compound  symmetry  case  method  result
Ca2Rh2Ga3Sn (100)  Cm, No. 8  top layer Ca, then 2 Ga  r2SCAN meta-GGA  work function 2.49 eV
MgSeO3 (magnesium selenite)  Pnma, No. 62  sulfur on the oxygen site, site 8d at 0.18 0.08 0.36  DD-RSH-CAM  transition level above valence band (+4/+2) 1.28 eV; transition level below conduction band (+4/+2) 5.82 eV; transition level above valence band (+2/0) 1.90 eV; transition level below conduction band (+2/0) 5.20 eV